First-principles data

Si19Te8 [R3c] | r2SCAN meta-GGA | volume per atom: 21.7 Å3/atom